{"compound": "Si(111), with one H on each top Si atom", "system": "etch step (*Si)SiH(OH)2 + HF(g) + H2O(g) → *SiH + H2O(g) + SiHF(OH)2(g) (HF breaking the last Si-Si back bond, with H2O as the proton's relay), 1.15 nm² cell", "method": "r2SCAN+rVV10", "lower bound on the magnitude of the transition-state imaginary frequency [cm⁻¹]": 109}
{"compound": "hydroxylated α-cristobalite SiO2(101) surface with a single-silanol density of 4.9 OH/nm²", "system": "etch step (*O)2(*S)SiF + HF(g) + HF(g) → (*O)(*S)SiF2 + *OH + HF(g) (HF breaking the Si-O back bond, with a second HF as the proton's relay; S in place of one of the site's O neighbours), 1.63 nm² slab cell", "method": "r2SCAN+rVV10", "lower bound on the magnitude of the transition-state imaginary frequency [cm⁻¹]": 328}
{"compound": "(100)-oriented Si0.5Ge0.5 with a 2×1 surface whose dimer atoms each carry one H", "system": "etch step (*Si)SiF3 + HF(g) + H2O(g) → *SiH + H2O(g) + SiF4(g) (HF breaking the last Si-Si back bond, with H2O as the proton's relay; once the site has reacted with 2 HF), Si site with initial bond lengths Si–F 1.58, 1.59, 1.59 Å and Si–Si 2.33 Å, 2.33 Å bond cleaved, 1.22 nm² cell", "method": "r2SCAN+rVV10", "remark": "one random arrangement of the alloy; the saddle covers only a later part of the step", "TS imaginary frequency (lower bound) [cm⁻¹]": 833}
{"compound": "bare amorphous InGaZnO4", "system": "etch step PF3(g) → F (on 1 In and 1 Zn) + PF2 (on 1 O) (PF3 breaking its P-F bond), 1.16 nm² cell", "method": "r2SCAN+rVV10", "remark": "one patch of a glass that a learned potential made; so low a frequency is only rough", "TS imaginary frequency (lower bound) [cm⁻¹]": 95}
{"compound": "Ge(100)-(2×1), with one H on each dimer atom", "system": "etch step (*Ge)2(*GeH)GeH + H2O(g) + H2O(g) → (*Ge)(*GeH)GeH(OH) + *GeH + H2O(g) (H2O breaking the Ge-Ge back bond, with a second H2O as the proton's relay), 1.28 nm² cell", "method": "r2SCAN+rVV10", "TS imaginary frequency (lower bound) [cm⁻¹]": 863}
{"compound": "amorphous WO3 with 4.1 OH per nm² (a model of tungsten's native oxide)", "system": "reaction O-H* + Ru(acac)3 → O-Ru(acac)2* + Hacac (Ru(acac)3 = tris(acetylacetonato)ruthenium), 1.46 nm² cell", "method": "r2SCAN+rVV10", "remark": "an unconfirmed saddle; one patch of a glass that a learned potential made", "lower limit of the transition-state imaginary frequency [cm⁻¹]": 55, "zero-point energy of the transition state less that of the separated reactants [eV]": 0.09}